Relaxed structures from a DFT study of interstitial O near the interface of HfO2/SiO2 on Si(001)

They can include metastable forms and reference structures, such as a clean host or a free molecule. Learned potentials proposed many of the starting structures, and made any amorphous part.

A periodic cell (H4Hf33O131Si122), relaxed in r2SCAN:
290
Lattice="10.8885 0 0 0 10.8885 0 1.0762 -0.3654 37.9438" pbc="T T T"
O 2.86 2.731 0.134
O 8.324 8.115 0.189
Si 4.04 3.855 0.279
Si 9.469 9.27 0.254
Si 1.598 1.733 0.409
Si 2.012 7.05 0.365
Si 4.111 9.39 0.407
Si 7.208 6.973 0.488
Si 7.518 1.798 0.557
Si 9.188 3.579 0.593
Si 0.249 8.148 1.532
Si 2.833 0.053 1.604
Si 5.681 2.78 1.643
Si 8.492 0.021 1.705
Si 3.036 5.464 1.71
Si 5.639 8.197 1.733
Si 0.107 2.766 1.843
Si 8.315 5.385 1.787
Si 4.277 1.379 2.967
Si 9.791 6.795 2.987
Si 1.536 9.531 2.989
Si 7.04 9.575 3.037
Si 6.933 4.104 3.149
Si 1.567 4.16 3.06
Si 4.348 6.806 3.119
Si 9.79 1.297 3.185
Si 5.634 0.028 4.375
Si 2.933 2.74 4.366
Si 8.354 2.707 4.432
Si 0.22 5.49 4.431
Si 2.917 8.19 4.377
Si 8.409 8.167 4.359
Si 5.65 5.468 4.524
Si 0.262 10.837 4.484
Si 1.611 1.373 5.78
Si 6.985 1.364 5.774
Si 4.255 4.083 5.793
Si 9.738 4.092 5.767
Si 1.572 6.846 5.774
Si 7.062 6.837 5.795
Si 4.289 9.543 5.755
Si 9.739 9.499 5.787
Si 8.365 -0.003 7.107
Si 0.217 2.728 7.125
Si 5.639 2.731 7.13
Si 2.913 5.472 7.128
Si 5.665 8.191 7.13
Si 2.955 0.018 7.152
Si 8.396 5.45 7.155
Si 0.208 8.16 7.155
Si 4.317 1.381 8.517
Si 9.719 1.361 8.47
Si 1.564 4.116 8.486
Si 7.001 4.084 8.491
Si 4.297 6.809 8.487
Si 9.746 6.808 8.531
Si 1.572 9.529 8.493
Si 7.03 9.547 8.499
Si 11.057 -0.022 9.825
Si 8.348 2.707 9.846
Si 2.956 2.784 9.832
Si 5.696 0.026 9.862
Si 5.65 5.446 9.858
Si 11.098 5.443 9.88
Si 2.952 8.18 9.851
Si 8.369 8.176 9.874
Si 1.562 1.38 11.07
Si 9.682 4.085 11.192
Si 1.584 6.821 11.214
Si 6.991 6.815 11.223
Si 4.354 9.538 11.192
Si 7.027 1.359 11.284
Si 4.318 4.104 11.27
Si 9.706 9.536 11.265
Si 2.968 0.086 12.4
Si 11.057 2.655 12.428
Si 2.963 5.514 12.601
Si 8.339 5.459 12.579
Si 5.68 8.184 12.627
Si 11.109 8.172 12.579
Si 8.328 -0.04 12.695
Si 5.678 2.728 12.658
Si 1.524 4.04 13.706
Si 1.669 9.608 13.744
Si 4.279 1.311 13.933
Si 9.784 1.325 13.927
Si 9.733 6.814 13.938
Si 7.012 4.117 14.036
Si 4.251 6.92 14.04
Si 6.999 9.483 14.157
Si 2.619 2.518 15.062
Si 10.937 5.178 15.077
Si 0.557 0.185 15.162
Si 8.727 2.962 15.198
Si 3.275 8.77 15.221
Si 5.09 10.399 15.245
Si 5.845 5.769 15.306
Si 8.237 7.847 15.464
O 1.566 1.391 15.614
O 9.845 4.078 15.685
O 7.056 6.764 15.768
H 0.845 5.803 16.156
O 3.048 3.35 16.392
O 8.18 2.179 16.528
H 5.365 -0.057 16.646
O 11.191 10.242 16.558
O 5.09 5.426 16.711
O 2.48 8.64 16.684
O 8.9 8.105 16.955
Si 1.276 9.357 17.531
Si 2.585 3.391 17.942
O 6.474 3.576 17.861
Si 7.848 2.731 18.014
O 10.022 5.918 17.977
O 1.061 3.983 18.074
Si 5.303 4.663 18.109
Si 9.778 7.507 18.194
O 11.216 8.247 18.229
O 2.681 1.9 18.534
O 9.218 3.479 18.505
O 3.821 4.216 18.629
Si 10.495 4.504 18.64
O 1.96 10.263 18.682
O 7.409 1.547 18.998
O 5.937 5.588 19.279
Si 2.072 0.77 19.499
O 8.998 7.737 19.629
O 0.575 1.301 19.869
O 6.671 10.082 19.958
O 10.72 4.766 20.21
Si 7.527 0.556 20.256
O 9.131 0.276 20.393
O 2.945 0.592 20.84
Si 6.384 5.186 20.787
Si 10.387 1.05 21.022
O 7.829 4.53 21.05
Si 9.187 7.989 21.225
Hf 6.001 8.789 21.269
O 5.287 4.148 21.413
O 6.377 6.651 21.504
O 3.248 5.753 21.624
O 10.348 8.959 21.594
O 7.096 1.185 21.673
Hf 9.707 4.476 21.813
O 10.024 2.428 21.875
O 4.153 8.216 21.864
O 7.843 8.566 22.044
O 2.848 3.146 22.11
O 9.307 6.581 22.081
O 1.55 7.705 22.108
Si 3.885 4.362 22.152
O 11.033 0.289 22.302
Si 3.006 7.176 22.337
O 5.46 10.217 22.574
Hf 3.121 1.058 22.754
O 11.278 4.848 23.125
Hf 0.714 9.247 23.098
O 2.611 9.965 23.219
Hf 7.554 6.627 23.327
Hf 6.59 0.81 23.56
O 4.888 1.901 23.55
O 1.567 1.867 23.675
O 3.833 4.586 23.813
O 6.448 4.997 23.815
Hf 10.435 1.552 23.92
O 8.841 4.868 23.941
O 8.405 1.996 24.006
O 3.317 7.184 24.015
Hf 1.829 3.858 24.145
O 5.857 7.594 24.052
Hf 4.412 9.166 24.083
O 11.444 7.835 24.627
Hf 10.403 6.044 24.717
O 10.874 10.645 24.718
O 8.692 7.446 24.793
Hf 7.477 3.606 25.011
Hf 5.001 5.904 24.977
O 6.018 10.17 24.958
O 3.571 0.396 25.066
O 10.989 3.086 25.224
O 6.527 1.716 25.508
O 1.345 5.488 25.463
O 8.498 -0.143 25.692
Hf 4.496 2.186 25.68
O 2.698 3.063 25.875
O 5.543 4.014 25.935
Hf 2.116 7.333 25.997
O 3.658 8.775 25.987
O 6.663 6.237 26.323
O 3.722 6.045 26.501
O 9.775 5.991 26.607
O 8.714 9.648 26.682
Hf 10.599 10.592 26.749
Hf 6.733 -0.183 26.778
Hf 8.261 7.458 26.794
O 1.502 0.847 26.933
O 7.966 3.751 26.91
O 1.238 9.153 26.866
Hf 3.015 10.471 26.894
O 10.009 1.581 27.095
Hf 0.934 2.797 27.143
O 4.739 0.851 27.311
O 6.519 8.815 27.555
Hf 6.462 4.88 27.9
O 1.897 6.927 28.055
O 9.897 7.896 28.108
O 7.285 1.159 28.2
O 10.392 3.967 28.225
O 2.245 3.824 28.324
Hf 8.877 2.548 28.407
O 4.887 3.64 28.478
Hf 3.338 5.524 28.497
O 7.987 6.123 28.549
Hf 9.934 5.873 28.819
O 5.201 6.394 28.834
O 10.608 10.367 28.845
O 2.76 9.71 28.862
Hf 11.663 8.537 28.963
Hf 5.603 1.877 29.229
O 0.911 1.913 29.387
O 7.282 3.487 29.428
Hf 5.774 8.331 29.375
O 5.407 10.486 29.64
O 3.722 1.501 29.882
O 11.094 6.94 30.143
Hf 2.367 2.988 30.201
O 9.264 1.907 30.294
O 2.904 5.139 30.386
O 7.38 8.192 30.371
Hf 3.594 10.357 30.507
Hf 10.894 0.508 30.579
O 9.533 4.69 30.761
O 4.413 8.479 30.886
O 0.89 9.382 30.873
O 5.85 2.493 31.251
Hf 7.924 3.25 31.419
O 1.945 0.861 31.602
O 1.062 3.711 31.66
Si 7.712 8.409 31.938
Si 10.581 4.519 31.974
O 3.509 3.393 32.066
O 7.068 4.937 32.084
Hf 11.169 7.881 32.141
O 9.175 7.85 32.201
O 9.882 0.115 32.279
O 2.395 7.226 32.263
O 7.468 9.961 32.3
Si 4.827 2.602 32.523
Hf 2.516 5.199 32.464
O 7.801 1.714 32.649
O 11.234 5.828 32.644
O 3.204 9.842 32.69
O 6.503 7.602 32.765
Si 8.409 0.252 32.924
O 4.252 1.123 32.897
O 4.724 5.955 32.946
Si 2.74 0.478 32.99
Hf 4.06 7.964 32.956
O 9.759 3.597 33.068
Si 6.372 5.949 33.099
O 5.438 3.321 33.852
O 11.192 8.735 33.933
O 1.918 0.778 34.312
O 2.443 5.206 34.425
O 8.258 0.061 34.547
O 7.183 5.842 34.512
Si 9.98 3.439 34.731
O 3.419 7.628 34.816
O 11.506 2.885 35.068
O 9.258 7.468 35.242
O 3.483 2.538 35.33
O 8.786 2.508 35.257
O 9.633 4.913 35.284
Si 1.952 1.955 35.44
Si 5.11 2.797 35.378
Si 2.445 6.463 35.44
Si 10.754 8.145 35.361
O 6.195 1.569 35.522
Si 8.484 6.063 35.474
Si 7.808 1.239 35.557
O 11.826 6.991 35.727
O 5.438 3.806 36.618
O 10.803 9.228 36.602
O 1.859 1.266 36.905
O 2.87 5.893 36.904
O 7.862 5.996 36.973
O 8.154 0.779 37.057
H 5.836 9.597 37.141
H 10.752 3.638 37.209
O 4.104 7.889 37.876

A periodic cell (H4Hf33O131Si122, charge -1, net moment 1 μB), relaxed in r2SCAN:
290
Lattice="10.8885 0 0 0 10.8885 0 1.0762 -0.3654 37.9438" pbc="T T T"
O 2.87 2.745 0.203
O 8.329 8.13 0.249
Si 9.481 9.274 0.232
Si 4.052 3.867 0.26
Si 2.021 7.046 0.332
Si 1.605 1.741 0.407
Si 4.125 9.4 0.402
Si 7.528 1.803 0.533
Si 7.212 6.976 0.474
Si 9.204 3.588 0.587
Si 0.262 8.148 1.528
Si 2.846 0.06 1.61
Si 5.696 2.789 1.643
Si 8.503 0.03 1.702
Si 3.043 5.472 1.71
Si 5.649 8.203 1.738
Si 8.324 5.387 1.788
Si 0.112 2.77 1.855
Si 4.291 1.387 2.963
Si 9.801 6.799 2.979
Si 1.544 9.533 2.983
Si 7.053 9.581 3.031
Si 6.942 4.109 3.148
Si 1.578 4.165 3.056
Si 4.352 6.812 3.115
Si 9.793 1.301 3.188
Si 5.646 0.033 4.379
Si 2.943 2.743 4.373
Si 8.36 2.712 4.441
Si 0.226 5.493 4.435
Si 2.923 8.195 4.384
Si 8.418 8.169 4.363
Si 5.654 5.471 4.526
Si 0.269 10.837 4.486
Si 1.616 1.373 5.779
Si 6.993 1.366 5.779
Si 4.263 4.086 5.797
Si 9.745 4.095 5.77
Si 1.579 6.848 5.776
Si 7.068 6.838 5.794
Si 4.298 9.547 5.755
Si 9.748 9.499 5.789
Si 8.373 -0.003 7.116
Si 0.222 2.727 7.133
Si 5.645 2.731 7.142
Si 2.92 5.474 7.138
Si 5.671 8.191 7.137
Si 2.96 0.018 7.16
Si 8.4 5.45 7.163
Si 0.216 8.16 7.166
Si 4.322 1.377 8.523
Si 9.725 1.36 8.479
Si 1.57 4.113 8.488
Si 7.006 4.082 8.499
Si 4.304 6.812 8.495
Si 9.752 6.806 8.534
Si 1.58 9.53 8.501
Si 7.035 9.547 8.501
Si 11.064 -0.023 9.843
Si 2.958 2.781 9.841
Si 5.699 0.02 9.877
Si 8.349 2.701 9.864
Si 5.655 5.443 9.873
Si 11.103 5.437 9.889
Si 2.959 8.183 9.871
Si 8.374 8.176 9.879
Si 1.571 1.378 11.084
Si 9.688 4.079 11.199
Si 1.589 6.816 11.219
Si 6.999 6.819 11.224
Si 4.363 9.535 11.216
Si 7.026 1.349 11.299
Si 4.319 4.095 11.277
Si 9.707 9.531 11.273
Si 2.978 0.096 12.434
Si 11.06 2.647 12.452
Si 2.965 5.505 12.612
Si 8.348 5.462 12.586
Si 11.109 8.162 12.589
Si 8.327 -0.054 12.715
Si 5.67 2.719 12.677
Si 5.693 8.173 12.653
Si 1.521 4.044 13.717
Si 1.676 9.593 13.74
Si 9.787 1.304 13.936
Si 4.276 1.32 13.985
Si 7.01 4.124 14.016
Si 9.741 6.805 13.95
Si 4.262 6.898 14.049
Si 7.006 9.466 14.188
Si 2.593 2.536 15.116
Si 10.943 5.175 15.119
Si 0.557 0.146 15.191
Si 8.711 2.96 15.185
Si 3.277 8.741 15.225
Si 5.093 10.388 15.278
Si 5.835 5.734 15.356
Si 8.251 7.815 15.506
O 1.553 1.37 15.585
O 9.835 4.067 15.64
O 7.049 6.745 15.755
H 0.834 5.781 16.215
O 2.91 3.403 16.431
O 8.095 2.192 16.458
O 2.465 8.548 16.645
O 11.221 10.184 16.559
H 5.377 -0.085 16.678
O 5.084 5.364 16.733
O 8.945 8.034 16.957
Si 1.303 9.29 17.553
O 6.412 3.505 17.892
Si 7.802 2.671 18.002
Si 2.506 3.373 18.023
O 10.027 5.856 18.053
O 1.002 3.964 18.218
Si 5.271 4.616 18.173
O 11.237 8.186 18.223
Si 9.793 7.443 18.252
O 9.165 3.426 18.444
O 2.627 1.845 18.486
O 3.776 4.18 18.649
O 2.074 10.191 18.629
O 7.426 1.367 18.818
Si 10.41 4.442 18.815
O 5.891 5.568 19.303
Si 2.068 0.701 19.489
O 8.988 7.73 19.623
O 11.399 1.081 19.737
O 6.601 10.011 19.892
Si 7.474 0.478 20.174
O 9.065 0.143 20.351
O 10.5 4.624 20.377
O 2.928 0.609 20.823
Si 6.309 5.183 20.849
Si 10.354 0.898 20.949
O 7.719 4.457 21.034
Si 9.178 7.928 21.243
Hf 5.963 8.779 21.289
O 5.192 4.142 21.421
O 6.976 1.272 21.462
O 6.327 6.651 21.529
O 10.362 8.872 21.594
O 10.012 2.29 21.729
O 3.219 5.777 21.654
O 4.101 8.238 21.768
Hf 9.447 4.268 22.049
O 7.835 8.54 22.011
O 2.749 3.185 22.142
O 9.228 6.51 22.058
O 11.068 0.212 22.231
Si 3.816 4.378 22.206
O 1.52 7.676 22.187
Si 3.002 7.21 22.358
O 5.535 10.211 22.589
Hf 3.054 1.077 22.777
Hf 0.701 9.267 23.125
O 11.134 4.769 23.186
O 2.621 9.959 23.197
Hf 6.818 0.827 23.417
Hf 7.559 6.78 23.386
O 4.797 1.915 23.538
O 1.453 1.809 23.639
O 8.465 2.739 23.608
O 8.609 0.19 23.742
Hf 10.203 1.429 23.809
O 6.395 5.105 23.764
O 3.775 4.607 23.853
O 3.356 7.237 24.026
Hf 1.732 3.782 24.136
O 8.765 5.153 24.054
O 5.844 7.698 24.081
Hf 4.427 9.281 24.14
Hf 10.451 6.125 24.712
O 11.497 7.884 24.693
O 8.759 7.622 24.796
O 10.96 10.62 24.776
Hf 4.981 5.965 24.947
Hf 7.464 3.801 24.995
O 6.042 10.271 24.983
O 3.568 0.35 25.061
O 10.948 3.012 25.251
O 6.728 1.792 25.369
O 1.363 5.495 25.447
Hf 4.565 2.221 25.55
O 2.707 2.984 25.83
O 5.526 4.055 25.935
Hf 2.153 7.35 26.022
O 3.706 8.793 26.042
O 6.728 6.295 26.281
O 3.749 6.063 26.518
O 8.692 9.801 26.502
O 9.785 6.055 26.592
Hf 6.946 -0.144 26.656
Hf 10.606 10.469 26.728
Hf 8.323 7.662 26.763
O 7.965 3.809 26.942
O 1.316 9.143 26.921
Hf 3.077 10.536 26.903
O 1.5 0.819 27.015
O 9.921 1.47 27.053
Hf 0.928 2.744 27.074
O 4.742 0.989 27.283
O 6.568 8.927 27.545
Hf 6.509 4.983 27.884
O 9.982 7.966 28.04
O 1.888 6.884 28.071
O 7.255 1.199 28.162
O 10.396 3.954 28.196
Hf 8.874 2.554 28.345
O 2.241 3.807 28.296
O 4.892 3.776 28.519
Hf 3.38 5.493 28.473
O 8.029 6.2 28.564
Hf 9.967 5.902 28.704
O 5.203 6.493 28.827
O 2.816 9.69 28.89
O 10.641 10.35 28.888
Hf 0.846 8.548 28.971
Hf 5.576 1.927 29.13
Hf 5.779 8.417 29.335
O 0.874 1.928 29.433
O 7.276 3.497 29.412
O 5.395 10.54 29.65
O 3.707 1.533 29.867
O 11.05 6.97 30.141
Hf 2.348 3.003 30.166
O 9.222 1.88 30.274
O 2.872 5.163 30.378
O 7.373 8.258 30.363
Hf 3.6 10.396 30.515
Hf 10.875 0.514 30.565
O 9.533 4.646 30.784
O 4.457 8.527 30.925
O 0.945 9.385 30.903
O 5.856 2.48 31.236
Hf 7.918 3.239 31.353
O 1.959 0.863 31.626
O 1.079 3.714 31.686
Si 7.703 8.447 31.924
Si 10.587 4.511 31.981
O 3.525 3.418 32.053
O 7.083 4.93 32.092
Hf 11.156 7.879 32.089
O 9.164 7.898 32.221
O 9.88 0.115 32.298
O 2.399 7.238 32.262
O 7.442 9.99 32.329
Hf 2.516 5.207 32.422
Si 4.837 2.615 32.492
O 11.231 5.835 32.642
O 7.815 1.752 32.692
O 6.517 7.61 32.763
O 3.23 9.857 32.752
Si 8.408 0.277 32.918
O 4.251 1.161 32.946
Hf 4.072 7.978 32.915
Si 2.75 0.489 33.002
O 4.737 5.963 32.953
O 9.81 3.597 33.121
Si 6.385 5.96 33.075
O 5.438 3.334 33.848
O 11.218 8.717 33.931
O 1.927 0.798 34.336
O 2.438 5.204 34.419
O 7.194 5.854 34.512
O 8.273 0.073 34.559
Si 10.002 3.453 34.749
O 3.441 7.636 34.832
O 11.521 2.905 35.149
O 8.823 2.52 35.33
O 9.642 4.917 35.342
O 9.277 7.472 35.285
Si 10.782 8.135 35.339
Si 1.966 1.97 35.446
O 3.498 2.551 35.395
Si 5.12 2.811 35.352
Si 2.465 6.469 35.404
Si 7.824 1.256 35.543
Si 8.491 6.068 35.459
O 6.212 1.597 35.552
O 11.853 7.002 35.781
O 5.444 3.816 36.623
O 10.809 9.23 36.603
O 1.873 1.268 36.927
O 2.895 5.885 36.893
O 7.857 6.014 36.977
O 8.143 0.772 37.065
H 5.852 9.608 37.141
H 10.806 3.678 37.233
O 4.115 7.899 37.904

A periodic cell (H4Hf33O131Si122), relaxed in r2SCAN:
290
Lattice="10.8885 0 0 0 10.8885 0 1.0762 -0.3654 37.9438" pbc="T T T"
O 2.871 2.754 0.224
Si 4.054 3.875 0.245
Si 9.485 9.279 0.218
Si 2.026 7.048 0.313
O 8.337 8.134 0.27
Si 1.607 1.746 0.396
Si 4.132 9.406 0.386
Si 7.535 1.81 0.514
Si 7.218 6.978 0.462
Si 9.213 3.596 0.57
Si 0.269 8.152 1.531
Si 2.854 0.065 1.607
Si 5.703 2.794 1.643
Si 8.505 0.037 1.701
Si 3.045 5.478 1.713
Si 5.653 8.21 1.734
Si 8.332 5.388 1.786
Si 0.112 2.776 1.854
Si 4.296 1.392 2.956
Si 1.581 4.168 3.049
Si 9.806 6.803 2.972
Si 1.55 9.54 2.977
Si 7.058 9.585 3.023
Si 6.947 4.114 3.144
Si 4.356 6.82 3.108
Si 9.795 1.307 3.184
Si 5.651 0.039 4.379
Si 2.948 2.747 4.375
Si 8.363 2.718 4.446
Si 0.229 5.496 4.436
Si 2.927 8.202 4.387
Si 8.423 8.174 4.364
Si 5.657 5.476 4.525
Si 0.272 10.842 4.485
Si 1.619 1.377 5.777
Si 6.997 1.37 5.778
Si 4.268 4.091 5.794
Si 9.75 4.1 5.77
Si 7.071 6.842 5.791
Si 1.584 6.851 5.772
Si 9.753 9.504 5.786
Si 4.303 9.554 5.752
Si 8.377 0.001 7.12
Si 0.226 2.731 7.137
Si 5.649 2.736 7.146
Si 2.924 5.478 7.141
Si 5.675 8.196 7.14
Si 2.964 0.023 7.162
Si 8.402 5.455 7.166
Si 0.22 8.164 7.168
Si 4.325 1.382 8.523
Si 9.728 1.364 8.48
Si 1.574 4.117 8.489
Si 7.011 4.087 8.5
Si 4.309 6.816 8.495
Si 9.755 6.812 8.533
Si 1.584 9.534 8.5
Si 7.038 9.55 8.501
Si 11.068 -0.019 9.849
Si 2.962 2.784 9.847
Si 5.702 0.024 9.882
Si 8.352 2.705 9.871
Si 5.659 5.448 9.88
Si 11.107 5.443 9.892
Si 2.962 8.187 9.875
Si 8.378 8.179 9.884
Si 1.576 1.38 11.087
Si 9.693 4.085 11.2
Si 1.593 6.82 11.219
Si 7.003 6.823 11.228
Si 4.368 9.537 11.216
Si 7.029 1.353 11.303
Si 4.322 4.098 11.28
Si 9.71 9.534 11.274
Si 2.982 0.098 12.445
Si 11.066 2.652 12.462
Si 2.967 5.509 12.618
Si 8.353 5.464 12.598
Si 11.111 8.164 12.597
Si 8.329 -0.052 12.723
Si 5.673 2.722 12.686
Si 5.698 8.178 12.662
Si 1.523 4.053 13.723
Si 1.68 9.591 13.742
Si 9.791 1.306 13.936
Si 4.281 1.322 13.992
Si 7.013 4.126 14.021
Si 9.746 6.806 13.957
Si 4.262 6.904 14.048
Si 7.008 9.471 14.194
Si 2.594 2.544 15.128
Si 10.95 5.181 15.14
Si 0.56 0.145 15.206
Si 8.715 2.959 15.202
Si 3.279 8.744 15.241
Si 5.099 10.396 15.295
Si 5.834 5.737 15.371
Si 8.257 7.818 15.52
O 1.553 1.374 15.578
O 9.841 4.067 15.637
O 7.052 6.748 15.746
H 0.845 5.786 16.233
O 2.909 3.411 16.436
O 8.095 2.185 16.461
O 2.462 8.542 16.648
O 11.226 10.177 16.562
H 5.39 -0.076 16.693
O 5.075 5.375 16.738
O 8.95 8.038 16.962
Si 1.305 9.286 17.569
O 6.412 3.514 17.867
Si 7.796 2.674 18.01
Si 2.504 3.375 18.035
O 10.026 5.854 18.042
O 0.998 3.966 18.212
Si 5.27 4.619 18.181
O 11.238 8.181 18.227
Si 9.793 7.438 18.265
O 9.164 3.428 18.434
O 2.626 1.843 18.479
O 2.083 10.193 18.627
O 3.776 4.182 18.651
O 7.408 1.373 18.819
Si 10.407 4.444 18.82
O 5.898 5.569 19.3
Si 2.071 0.703 19.494
O 8.981 7.725 19.624
O 11.401 1.077 19.73
O 6.601 10.01 19.887
Si 7.47 0.477 20.175
O 9.065 0.151 20.336
O 10.499 4.63 20.375
O 2.936 0.611 20.82
Si 10.353 0.9 20.945
Si 6.315 5.185 20.852
O 7.723 4.455 21.024
Si 9.177 7.931 21.248
Hf 5.961 8.781 21.291
O 5.194 4.145 21.414
O 6.975 1.271 21.462
O 6.333 6.654 21.526
O 3.217 5.774 21.647
O 10.365 8.875 21.578
O 10.015 2.294 21.72
O 4.098 8.233 21.744
O 7.836 8.546 22.013
O 2.754 3.183 22.136
Hf 9.443 4.268 22.056
O 9.229 6.513 22.059
O 11.066 0.214 22.225
Si 3.817 4.378 22.201
O 1.519 7.676 22.178
Si 3.002 7.211 22.347
O 5.526 10.215 22.586
Hf 3.06 1.077 22.78
Hf 0.703 9.267 23.117
O 11.135 4.769 23.181
O 2.622 9.957 23.19
Hf 6.811 0.826 23.418
Hf 7.561 6.785 23.388
O 4.802 1.92 23.537
O 1.457 1.81 23.635
O 8.473 2.748 23.601
O 8.609 0.2 23.741
Hf 10.209 1.433 23.805
O 3.777 4.608 23.848
O 6.397 5.107 23.758
O 3.358 7.241 24.016
Hf 1.734 3.784 24.13
O 8.766 5.155 24.052
O 5.843 7.703 24.073
Hf 4.425 9.283 24.141
Hf 10.453 6.127 24.707
O 11.499 7.886 24.686
O 8.763 7.626 24.793
O 10.959 10.621 24.769
Hf 4.981 5.967 24.94
Hf 7.465 3.803 24.992
O 6.043 10.274 24.978
O 3.569 0.352 25.052
O 10.951 3.014 25.244
O 6.731 1.796 25.364
O 1.365 5.496 25.441
Hf 4.567 2.227 25.548
O 2.708 2.987 25.825
O 5.527 4.059 25.931
Hf 2.154 7.352 26.015
O 3.707 8.795 26.039
O 6.731 6.296 26.273
O 3.75 6.067 26.512
O 8.694 9.803 26.497
O 9.788 6.057 26.587
Hf 6.949 -0.144 26.653
Hf 10.606 10.472 26.722
Hf 8.325 7.665 26.759
O 7.966 3.811 26.939
O 1.316 9.146 26.914
Hf 3.076 10.539 26.896
O 1.5 0.822 27.009
O 9.922 1.473 27.047
Hf 0.928 2.748 27.067
O 4.741 0.992 27.278
O 6.571 8.927 27.541
Hf 6.51 4.986 27.879
O 9.984 7.968 28.036
O 1.886 6.885 28.064
O 7.255 1.2 28.157
O 10.396 3.955 28.192
Hf 8.874 2.555 28.338
O 2.241 3.809 28.291
O 4.892 3.778 28.515
Hf 3.381 5.496 28.465
O 8.03 6.201 28.559
Hf 9.968 5.904 28.695
O 5.204 6.495 28.822
O 2.817 9.69 28.88
O 10.642 10.352 28.882
Hf 0.848 8.551 28.962
Hf 5.576 1.929 29.123
Hf 5.782 8.418 29.329
O 0.876 1.93 29.432
O 7.276 3.498 29.408
O 5.393 10.537 29.643
O 3.708 1.533 29.866
O 11.05 6.973 30.138
Hf 2.351 3.004 30.158
O 9.22 1.879 30.271
O 2.872 5.169 30.373
O 7.376 8.26 30.359
Hf 3.597 10.396 30.506
Hf 10.875 0.516 30.558
O 9.533 4.644 30.784
O 4.456 8.526 30.922
O 0.953 9.387 30.896
O 5.86 2.475 31.234
Hf 7.92 3.237 31.345
O 1.963 0.864 31.625
O 1.083 3.717 31.683
Si 7.706 8.451 31.92
O 3.53 3.422 32.047
Si 10.591 4.512 31.976
O 7.087 4.929 32.093
Hf 11.157 7.88 32.075
O 9.166 7.904 32.224
O 9.885 0.115 32.296
O 2.4 7.242 32.263
O 7.442 9.994 32.326
Hf 2.518 5.21 32.41
Si 4.839 2.617 32.484
O 11.232 5.837 32.639
O 7.821 1.758 32.701
O 6.52 7.613 32.76
O 3.238 9.86 32.754
Si 8.411 0.279 32.911
Hf 4.077 7.982 32.904
Si 2.755 0.491 32.998
O 4.253 1.17 32.959
O 4.739 5.965 32.952
O 9.819 3.597 33.122
Si 6.386 5.962 33.068
O 5.44 3.34 33.842
O 11.228 8.716 33.926
O 1.931 0.801 34.335
O 2.435 5.202 34.416
O 7.196 5.859 34.51
O 8.278 0.072 34.557
Si 10.007 3.456 34.745
O 3.448 7.638 34.835
O 11.524 2.91 35.159
O 8.832 2.524 35.339
Si 5.123 2.813 35.339
O 9.646 4.918 35.345
O 9.284 7.474 35.294
Si 10.791 8.133 35.328
Si 1.969 1.975 35.437
O 3.502 2.554 35.408
Si 8.495 6.07 35.446
Si 2.469 6.471 35.39
Si 7.828 1.26 35.529
O 6.217 1.605 35.555
O 11.862 7.009 35.794
O 5.446 3.82 36.618
O 10.812 9.234 36.598
O 1.875 1.273 36.926
O 2.901 5.88 36.886
O 7.862 6.016 36.973
O 8.141 0.772 37.06
H 5.856 9.613 37.125
H 10.829 3.699 37.227
O 4.119 7.903 37.909
